According to r²SCAN on HSE06 geometries, the iron interstitial in α-aluminum oxide (charge 0, spin 1, about S6 symmetry, nucleus: Al with 6 O at 1.85 to 1.98 Å, 2.79 Å from the atom with the most spin, mean of 6 alike) has a ²⁷Al nuclear quadrupole coupling constant (NQCC) of 1.76 MHz and a Voronoi spin population of the atom of -0.003 electrons. According to r²SCAN on HSE06 geometries, a vacancy on the nitrogen sublattice neighboring a vacancy on the aluminum sublattice in wurtzite aluminum nitride (P63mc, #186) (charge +1, spin 1/2, about C1 symmetry, nucleus: Al with 4 N at 1.88 to 1.90 Å, 4.62 Å from the atom with the most spin) has a ²⁷Al nuclear quadrupole coupling constant (NQCC) of 1.80 MHz and a Voronoi spin population of the atom of 0.004 electrons.